We ran r2SCAN meta-GGA on Cs2IrClBr5 (I4mm) and found that its volume is 33.8 Å3/atom.
We ran DFT-LDA on SrCa2Ir (Cmcm) and found that its volume is 27.9 Å3/atom.